According to DFT (r2SCAN), Hf2TiB2 in Immm has a N(E$_F$) with SOC of 0.35 per eV per atom and a cohesion energy calculated with SO coupling of 6.42 eV/atom.